Formula & System & Theory & Remark & Result \\
\hline
bare Ru(0001) slab & reaction [C8H18O3P]* + Ru(tmm)(CO)3 → [C8H18O3P]Ru(tmm)(CO)2* + CO (Ru(tmm)(CO)3 = tricarbonyl(trimethylenemethane)ruthenium) at a full inhibitor layer of octylphosphonic acid (bound by OctPO3H2 → PC8H18O3* + ½ H2; 5.7 per nm²), less one molecule per cell,, supercell area 1.57 nm², p_gas = 10 Pa & transition-state theory on r2SCAN+rVV10 & not checked against measurements; from a constrained structure, not a true saddle; the final products' energy is unknown; the reference layer relaxed to a lower form; with estimated vibrations & base-10 logarithm of the per-site net rate in s⁻¹ at 150 °C, assuming no competing reactions -51.4; base-10 logarithm of the per-site net rate in s⁻¹ at 250 °C, assuming no competing reactions -41.8; base-10 logarithm of the per-site net rate in s⁻¹ at 350 °C, assuming no competing reactions -35.3 \\
aminated m-HfO2(001) (3.8 μ-NH2 and 3.8 μ-OH per nm²) & reaction MoOCl4 → MoOCl3* + Cl*, supercell area 1.06 nm², p_gas = 10 Pa & transition-state theory on r2SCAN+rVV10 & this method missed its lab check on sticking probabilities; the saddle may be that of another motion; the slab has a lower form & log₁₀ of the Arrhenius prefactor for the surface reaction starting from the adsorbed state, in s⁻¹, at 250 °C 12.2; log10 of the surface reaction rate constant relative to the adsorbed state, k in s⁻¹, T = 250 °C 11.8 \\
bare Pt(111) & H2O adsorbed on a full inhibitor layer of trimethoxy(propyl)silane (bound by Si(nPr)(OMe)3 → SiC6H15O3* + ½ H2; 1.8 per nm²), 1.67 nm² cell & transition-state theory on r2SCAN+rVV10 & this method missed its lab check on layers' densities and losses & Ea(molecular desorption, 250 °C) in the Arrhenius rate law 0.51 eV; log10(A_des / s⁻¹) for molecular desorption at 250 °C 15.7; log10[k_des,mol (s⁻¹)] at 150 °C 9.6; log10[k_des,mol (s⁻¹)] at 250 °C 10.8; log10[k_des,mol (s⁻¹)] at 350 °C 11.5; log10[k_des,mol (s⁻¹)] at 450 °C 12.1 \\
a-SiO2 (4.1 OH/nm²) & reaction C2F3O2* + H2 → CF3COOH + H* at a full inhibitor layer of CF3COOH (bound by CF3COOH + OH* → C2O2F3* + H2O; 3.4 per nm²), slab cell with a surface area of 1.45 nm² & HSE06-D3(BJ)//r2SCAN+rVV10 & r2SCAN+rVV10 missed its lab check on layers' densities and losses; one patch of a glass that a learned potential made; the slab has a lower form & transition-state energy relative to the adsorbed state 1.87 eV; apparent barrier (transition state vs. separated reactants) 1.76 eV; energy of the adsorbed products relative to the separated reactants 0.51 eV; overall reaction energy, separated reactants to separated products 0.84 eV; desorption energy of the gaseous by-product 0.34 eV \\
β-Si3N4(0001) with 6.0 OH and 6.0 NH per nm², carrying the product of O-H* + Mo(C6H6)2 → O-Mo(C6H6)(C6H6·H)* & reaction Mo(C6H6)(C6H6·H)* + H2 → MoH(C6H6)* + C6H6·H2, 1.50 nm² cell & r2SCAN+rVV10 & not checked against measurements; the slab has a lower form & energy of the adsorbed products relative to the separated reactants 0.34 eV; overall reaction energy, separated reactants to separated products 0.80 eV; desorption energy of the gaseous by-product 0.47 eV \\
Si0.5Ge0.5(100) surface in which each Si–Ge dimer has OH on Si and H on Ge, with the OH alternating between the two sides of the row & RuO4 adsorbed, slab cell with a surface area of 1.22 nm² & transition-state theory on HSE06-D3(BJ)//r2SCAN+rVV10 & not checked against measurements; a lower, reacted state exists; an electron probably moves on adsorption; one random arrangement of the alloy & Ea(molecular desorption, 250 °C) in the Arrhenius rate law 0.63 eV; log10[k_des,mol (s⁻¹)] at 150 °C 8.5; log10[k_des,mol (s⁻¹)] at 250 °C 9.9; log10[k_des,mol (s⁻¹)] at 350 °C 10.9; log10[k_des,mol (s⁻¹)] at 450 °C 11.5 \\
bare Cu(110) slab & reaction Ru(tmm)(CO)3 → Ru(CO)3* + tmm* (Ru(tmm)(CO)3 = tricarbonyl(trimethylenemethane)ruthenium), slab cell with a surface area of 1.08 nm² & optB88-vdW//r2SCAN+rVV10 & r2SCAN+rVV10 missed its lab check on barriers; a higher saddle may lie on the way; crowded by its periodic images; the adsorbed molecule has a nearly broken bond & transition-state energy relative to the adsorbed state 0.30 eV \\
bare W(110) slab & H2O adsorbed on a full inhibitor layer of pyrrole (bound by pyrrole → C4H4N* + ½ H2; 4.7 per nm²), supercell area 1.48 nm², p_gas = 10 Pa & transition-state theory on optB88-vdW//r2SCAN+rVV10 & r2SCAN+rVV10 missed its lab check on layers' densities and losses & base-10 logarithm of the equilibrium fractional coverage of the intact adsorbate at 250 °C, without reactions -6.9 \\